Calculated properties

HSE03 run on CuNb2Si2 (Immm), (010)-oriented surface, 12.9 Å film finished: DOS within ~0.2 eV of E_F = 0.472 states/eV per atom
HSEsol run on PdIrLa2 (P4/mmm), (110)-oriented surface, 7.6 Å film finished: DOS within ~0.2 eV of E_F = 0.482 states/eV per atom